We ran PBEsol on a 2D sheet of GeBi<sub>2</sub>Te<sub>4</sub> and found that its mean nearest-neighbor separation is 3.007 Å, its vertical distance between the top and bottom atoms is 10.94 Å, its cell parameter a is 4.294 Å and its ⟨d⟩ from the Ge site to its 6 NNs is 2.973 Å. We ran PBE on LaLuO<sub>3</sub> in P3m1 (ε<sub>biax</sub> = -0.8% in the (0001) plane) (remark: doubtful) and found that its mean nearest-neighbor separation is 2.278 Å and its shortest Lu nearest-neighbour distance is 2.155 Å. When YAlN<sub>2</sub> in P4/mmm (using the YScN<sub>2</sub> cell parameters) is calculated with PBE, the mean nearest-neighbor separation is 2.361 Å and the ⟨d⟩ from the Al site to its 6 NNs is 2.366 Å. We ran LDA on a 2D sheet of HfSe<sub>2</sub> (uniaxial strain of +0.8% in the sheet plane, transverse to the shortest primitive vector) and found that its mean nearest-neighbor separation is 2.636 Å, its vertical distance between the top and bottom atoms is 3.110 Å, its shortest Se nearest-neighbour distance is 2.636 Å, its first-shell Se bond distance (max.) is 2.642 Å and its resulting in-plane strain in the transverse direction is -0.152 %. We ran PBEsol on HfTa<sub>4</sub>C<sub>5</sub> in C2/m (strained +3% in shear between [010] and [001]) and found that its mean nearest-neighbor separation is 2.202 Å, its shortest C nearest-neighbour distance is 2.196 Å and its first-shell C bond distance (max.) is 2.291 Å. When PtCo<sub>7</sub>Ge<sub>7</sub>Si in Cm (-3% biaxial (010) strain at constant perpendicular cell length) is calculated with PBEsol, the mean nearest-neighbor separation is 2.274 Å, the shortest Co nearest-neighbour distance is 2.240 Å and the first-shell Co bond distance (max.) is 2.893 Å. When wurtzite GaN in P6<sub>3</sub>mc (ε = +2.4% along [1-100], all other strain components zero) is calculated with PBEsol, the mean nearest-neighbor separation is 1.960 Å, the shortest Ga nearest-neighbour distance is 1.960 Å and the first-shell Ga bond distance (max.) is 1.968 Å. We ran PBE on a 2D sheet of GeTe and found that its mean nearest-neighbor separation is 2.738 Å, its vertical distance between the top and bottom atoms is 3.038 Å, its cell parameter a is 4.241 Å, its unit-cell parameter b is 4.391 Å and its ⟨d⟩ from the Te site to its 3 NNs is 2.828 Å. We ran PBEsol on Li<sub>2</sub>MnF<sub>5</sub> in C2/c (ε = +2% along [010], all other strain components zero) (remark: not the ground state) and found that its mean nearest-neighbor separation is 1.883 Å, its shortest F nearest-neighbour distance is 1.846 Å and its first-shell F bond distance (max.) is 2.254 Å. When HfTiAg in I4mm (+1% biaxial (100) strain at constant perpendicular cell length) is calculated with PBEsol, the mean nearest-neighbor separation is 2.868 Å, the shortest Ag nearest-neighbour distance is 2.846 Å and the first-shell Ag bond distance (max.) is 3.101 Å. We ran PBE on SrNi<sub>2</sub>GaSi in I4mm (using the BaNi<sub>2</sub>GaSi cell parameters) and found that its mean nearest-neighbor separation is 2.549 Å and its ⟨d⟩ from the Sr site to its 22 NNs is 3.681 Å. We ran r2SCAN+D3(BJ) on Ga2TeSe in P-6m2 and found that its mean nearest-neighbor separation is 2.495 Å, its cell parameter a is 3.918 Å, its c-axis lattice parameter is 33.04 Å and its ⟨d⟩ from the Ga site to its 4 NNs is 2.530 Å. When InAl<sub>5</sub>P<sub>6</sub> in P3m1 (using the InAl<sub>5</sub>As<sub>6</sub> cell parameters) is calculated with PBEsol, the mean nearest-neighbor separation is 2.463 Å and the ⟨d⟩ from the P site to its 4 NNs is 2.490 Å. When 3R-GaSe (+2% biaxial (0001) strain at constant perpendicular cell length) is calculated with r2SCAN+D3(BJ), the mean nearest-neighbor separation is 2.458 Å, the shortest Ga nearest-neighbour distance is 2.437 Å and the first-shell Ga bond distance (max.) is 2.481 Å. When MnFe<sub>2</sub>CoNi<sub>8</sub> in Pmm2 (+1.6% biaxial (010) strain at constant perpendicular cell length) is calculated with PBE, the mean nearest-neighbor separation is 2.514 Å, the shortest Co nearest-neighbour distance is 2.488 Å and the first-shell Co bond distance (max.) is 2.583 Å. When Cu3TeS3Cl in R3m (+4.5% shear strain between [1-100] and [11-20]) is calculated with PBEsol, the mean nearest-neighbor separation is 2.290 Å, the shortest Cl nearest-neighbour distance is 2.421 Å and the first-shell Cl bond distance (max.) is 2.435 Å.